Calculated properties

W2RbO6 [Fd-3m, no. 227] by DFT-r2SCAN → magnetic moment per atom 0.1 μB per atom
Hg3(BO3)2 [R-3c] by DFT-r2SCAN → magnetic moment per atom 0.0 μB per atom
AuTlI4 [P2_1/c, no. 14] by r²SCAN+rVV10 → magnetic moment per atom 0.0 μB per atom
MnLu2O2I4 [P-4m2, no. 115] by r²SCAN+rVV10 → magnetic moment per atom 0.0 μB per atom
Sr2BaF6 [I4/mmm, no. 139] by PBE0 → magnetic moment per atom 0.0 μB per atom
alpha-quartz-type FePO4 by DFT-r2SCAN → magnetic moment per atom 0.0 μB per atom
ReO3Br [Cm, no. 8] by r²SCAN+rVV10 → magnetic moment per atom 0.0 μB per atom
CaHfN2 [P4/nmm] by DFT-r2SCAN → magnetic moment per atom 0.0 μB per atom
CuAu-I ordered In0.5Ga0.5As by r²SCAN+rVV10 → magnetic moment per atom 0.0 μB per atom
BePb2O3 [P321, no. 150] by DFT-PBE → magnetic moment per atom 0.0 μB per atom
Tl2SbAsO6 [P-31c, no. 163] by DFT-r2SCAN → magnetic moment per atom 0.0 μB per atom
RuCrBa2O6 [P6_3mc, no. 186] by r²SCAN+U → magnetic moment per atom 0.0 μB per atom
LuLiGe2O6 [R3, no. 146] by DFT-r2SCAN → magnetic moment per atom 0.0 μB per atom
Zr3Cu4Si2 [P-62m] by DFT-PBE → magnetic moment per atom 0.0 μB per atom
MnTi [Pm-3m, no. 221] by DFT-r2SCAN (remark: the magnetic order is undecided) → magnetic moment per atom 0.5 μB per atom
ZnNaAs [P6_3/mmc, no. 194] by r²SCAN+rVV10 → magnetic moment per atom 0.0 μB per atom